LAK on r2SCAN geometries run on amorphous InGaZnO4 of low density (5.24 g/cm³), O atom (bonded to 1 In, 1 Ga and 1 Zn; to 1 In, 1 Ga and 2 Zn without the defect; 3.34 Å from the defect) at interstitial H (charge +1; as a hydroxyl; nearest metals In at 2.6 Å, Zn at 2.6 Å, Ga at 2.7 Å, In at 2.8 Å and Zn at 2.8 Å) (remark: such values missed their lab check; a learned potential made the glass) finished: ¹⁷O quadrupolar coupling constant C_Q = 4.18 MHz
r2SCAN meta-GGA run on amorphous In-Ga-Zn oxide (In:Ga:Zn = 5:1:6), O atom (bonded to 2 In and 2 Zn; 2.74 Å from the defect) at interstitial H (charge -1; as a hydroxyl; nearest metals Zn at 2.5 Å, In at 2.6 Å, In at 2.6 Å, Ga at 2.7 Å and Zn at 2.9 Å) (remark: such values missed their lab check; a learned potential made the glass; it may ionize in a larger cell; metals trap two of the electrons, and in HSE06 such forms are almost never as stable as charge +1) finished: ¹⁷O quadrupolar coupling constant C_Q = 3.12 MHz, EFG asymmetry parameter η = 0.57
r2SCAN meta-GGA run on amorphous In-Ga-Zn-O (In:Ga:Zn = 1:3:6), O atom (bonded to 4 Zn at 1.95 to 2.01 Å), defect-free quenched configuration #1 (remark: such values missed their lab check; a learned potential made the glass) finished: ¹⁷O quadrupolar coupling constant C_Q = 1.65 MHz, EFG asymmetry parameter η = 0.57
HSE06 on r2SCAN geometries run on amorphous Ga2O3, O atom (bonded to 3 Ga; 2.54 Å from the defect) at an O vacancy holding one H (charge -1; as H on metal; the missing O was bonded to 3 Ga; nearest metals Ga at 1.3 Å, Ga at 1.8 Å, Ga at 2.5 Å, Ga at 3.0 Å and Ga at 3.1 Å) (remark: such values missed their lab check; a learned potential made the glass; metals trap two of the electrons, and in HSE06 such forms are almost never as stable as charge +1) finished: ¹⁷O quadrupolar coupling constant C_Q = 6.71 MHz
HSE06 on r2SCAN geometries run on amorphous In-Ga-Zn-O (In:Ga:Zn = 2:1:2), O atom (bonded to 1 Ga and 2 Zn at 1.80 to 2.01 Å), defect-free quenched configuration #3 (remark: such values missed their lab check; a learned potential made the glass; the sign means little, as η is near 1) finished: ¹⁷O quadrupolar coupling constant C_Q = 3.37 MHz
r2SCAN meta-GGA run on indium gallium oxide (amorphous, 1 In per 5 Ga), O atom (bonded to 3 Ga at 1.81 to 1.98 Å) (the lower in coupling of 2 such), defect-free quenched configuration #2 (remark: such values missed their lab check; a learned potential made the glass; the sign means little, as η is near 1) finished: ¹⁷O quadrupolar coupling constant C_Q = -3.83 MHz, EFG asymmetry parameter η = 0.90
r2SCAN meta-GGA run on amorphous In-Ga oxide (In:Ga = 1:1), O atom (bonded to 2 In and 1 Ga; 2.90 Å from the defect) at an O vacancy holding two H (charge +2; as one H on metal and a hydroxyl; the missing O was bonded to 2 In and 1 Ga; nearest metals Ga at 1.9 Å, In at 2.3 Å, In at 2.3 Å, Ga at 3.6 Å and In at 3.7 Å) (remark: such values missed their lab check; a learned potential made the glass) finished: ¹⁷O quadrupolar coupling constant C_Q = 4.87 MHz, EFG asymmetry parameter η = 0.39
r2SCAN with semicore states run on amorphous In-Ga-Zn-O (In:Ga:Zn = 5:1:3), O atom (bonded to 3 In and 1 Zn at 1.95 to 2.29 Å), defect-free quenched configuration #1 (remark: such values missed their lab check; a learned potential made the glass) finished: ¹⁷O quadrupolar coupling constant C_Q = -2.18 MHz